First-principles data

At the PBEsol level, AgCuAl (I4mm) shows an enthalpy of formation of -0.13 eV atom⁻¹.
According to PBEsol, Sr2TiSnO6 (Fm-3m) has an enthalpy of formation of -2.80 eV atom⁻¹.
According to PBE+D3, Na₅AgF₆ (P2/m) (remark: doubtful: it includes the strain energy of another functional's geometry) has an enthalpy of formation of -2.47 eV atom⁻¹.
According to SevenNet-l3i5 (machine-learned potential), La2YAl3O9 (Cmmm) has an enthalpy of formation of -3.27 eV atom⁻¹.